formula; space group; theory; remark; result
Fm-3m NaI(100) on Fm-3m BaSe(100), fit 2; -; r²SCAN+rVV10 with HSE06 band edges; -; "valence offset (film less substrate) -0.177 eV; conduction offset (film less substrate) 1.62 eV"
Pm-3m KMgF3 (100)/P6_3/mmc WS2 (0001) heterojunction; -; r²SCAN+rVV10 with HSE06 band edges; -; "valence offset (film less substrate) -3.89 eV; conduction offset (film less substrate) 4.41 eV"
junction between ZnCdSe (Zn fraction 0.25) and Hg0.125Zn0.25Cd0.125Mg0.5Se on a (001) InP substrate; -; HSE06 + SOC; -; "electron barrier from the first layer into the second 0.393 eV; hole barrier from the first layer into the second 0.336 eV; calculated first layer's gap 1.51 eV; calculated second layer's gap 2.23 eV"
P4/mbm Mo3B2(201) on F-43m CuI(110); -; r²SCAN+rVV10; this method failed a lab check: work of separation; work of separation 1.34 J/m²
Pd contact on In2AsP (110); -; DFT-r2SCAN; -; interface energy -2.01 J/m²
P-6m2 WN (10-10)/Fm-3m Li2Te (110) interface, coincidence cell 3; -; r²SCAN+rVV10; this method failed a lab check: work of separation; work of separation 0.437 J/m²
Fm-3m LiCl (100)/Pna2_1 CdP2 (100) heterojunction; -; r²SCAN+rVV10 with HSE06 band edges; -; "valence offset (film less substrate) -3.40 eV; conduction offset (film less substrate) 2.38 eV"
F-43m ZnSe (110)/Ia-3 Pr2O3 (110) heterojunction; -; r²SCAN+rVV10 with HSE06 band edges; 4f levels left out; "valence offset (film less substrate) 1.81 eV; conduction offset (film less substrate) -0.892 eV"
Fm-3m MgO (100)/P4/nmm ThOTe (001) heterojunction; -; r²SCAN+rVV10 with HSE06 band edges; -; "valence offset (film less substrate) -0.701 eV; conduction offset (film less substrate) 5.45 eV"
Ti2SnO; P6_3/mmc; DFT-r2SCAN; the crystal is unstable; energy given off on taking up solid Al 4.49 eV per Al atom
Fm-3m NaF (100)/Pm-3m BaSnO3 (100) heterojunction; -; r²SCAN+rVV10 with HSE06 band edges; -; "valence offset (film less substrate) -2.62 eV; conduction offset (film less substrate) 3.63 eV"
a-SrZrO3 on a 4H-SiC substrate; -; r²SCAN with hybrid band edges; "a learned potential made the glass; this method failed a lab check: barrier for electrons"; electron barrier -0.293 eV
P4/mmm NbRu (110)/R-3c InF3 (0001) interface; -; r²SCAN+rVV10; -; "shortest distance across 1.93 Å; interface dipole -0.881 eV"
junction between GaPSb (Sb fraction 0.625) and AlP on a (110) GaAs substrate; -; HSE06 + SOC; -; calculated second layer's gap 2.05 eV
junction between InGaAs (In fraction 0.8125) and Al0.5625Ga0.4375As0.5Sb0.5 on a (001) InP substrate; -; HSE06 + SOC; -; "electron barrier from the first layer into the second 1.16 eV; hole barrier from the first layer into the second -0.0578 eV; calculated first layer's gap 0.421 eV; calculated second layer's gap 1.53 eV"
Ru4Be3Si; P4/mmm; DFT-r2SCAN; -; formation energy -0.35 eV/atom
R-3m Pt3Te4 (0001)/P2_1/c HfO2 (10-1) interface; -; r²SCAN+rVV10; this method failed a lab check: work of separation; work of separation 0.509 J/m²
junction between Si and Si0.3125Ge0.625Sn0.0625 on a (001) Si0.75Ge0.25 substrate; -; HSE06 + SOC; -; "electron barrier from the first layer into the second 0.350 eV; hole barrier from the first layer into the second -0.769 eV; calculated first layer's gap 0.961 eV; calculated second layer's gap 0.542 eV"
R-3m Cs2O (0001)/Fm-3m LiH (100) interface; -; r²SCAN+rVV10; -; "work of separation 0.198 J/m²; shortest distance across 3.53 Å; interface dipole -0.0597 eV"
Rh (001)/In2O3 (0001) (corundum structure); -; r²SCAN+rVV10 with HSE06 band edges; -; electron barrier -0.175 eV
InGaTeO6; P321; DFT-r2SCAN; -; "work of adhesion to Ag(001) by r2SCAN 0.95 J/m²; energy of the interface with Ag(001) by r2SCAN 1.35 J/m²; wetting ratio with Ag(001) by r2SCAN 0.48"
C2/c V2Se9 (110)/Pmc2_1 AlInN2 (100) [wurtzite (11-20)] heterojunction; -; r²SCAN+rVV10 with HSE06 band edges; -; "valence offset (film less substrate) 0.800 eV; conduction offset (film less substrate) -0.181 eV"
P6/mmm TiB2 (0001)/P6_3/mmc Ti2AlC (0001) interface; -; r²SCAN+rVV10; -; "work of separation 8.86 J/m²; shortest distance across 2.39 Å; contact potential 1.39 eV"
monolayer SnSe on Au(110); -; r²SCAN+rVV10 with HSE06 band edges; this method failed a lab check: a barrier's change between two contacts, against spectra; "electron barrier 0.776 eV; hole barrier 0.769 eV"
I4_1/a CaMoO4 (001)/Fd-3m MgIn2S4 (100) interface; -; r²SCAN+rVV10; -; "work of separation 0.674 J/m²; shortest distance across 2.14 Å; interface dipole -2.74 eV"
P42/mnm MgF2(100) on Aea2 Si2CN4(100); -; r²SCAN+rVV10; -; "work of separation 1.28 J/m²; shortest distance across 1.63 Å; interface dipole 0.475 eV"
Fm-3m CaS(100) on I-42m Cu2CdGeSe4(001); -; r²SCAN+rVV10 with HSE06 band edges; -; "valence offset (film less substrate) -1.04 eV; conduction offset (film less substrate) 1.52 eV"
Fm-3m SrF2 (110)/Pmc2_1 AlInN2 (100) [wurtzite (11-20)] heterojunction; -; r²SCAN+rVV10 with HSE06 band edges; -; "valence offset (film less substrate) -4.47 eV; conduction offset (film less substrate) 2.08 eV"
P63/mmc Ti(0001) on P63/mmc MoSe2(0001), fit 2; -; r²SCAN+rVV10; -; "shortest distance across 2.53 Å; interface dipole 0.123 eV"
Nb2Ru2Ir; I4/mmm; DFT-r2SCAN; -; bulk modulus 262 GPa
Imm2 SrSi6N8 (010)/Fd-3m C (100) interface; -; r²SCAN+rVV10; -; "work of separation 3.57 J/m²; shortest distance across 1.44 Å; interface dipole -1.20 eV"
MAX-phase Ti2GaN; -; DFT-r2SCAN; -; volume 12.9 Å³/atom